DFT results

crystal; symmetry; system; method; result
cubic K3LaF6; Ia-3; -; r2SCAN+rVV10; K0 32 GPa
SmNi4Si; Cmmm; (130) surface, no spin; DFT (r2SCAN); work function 4.2 eV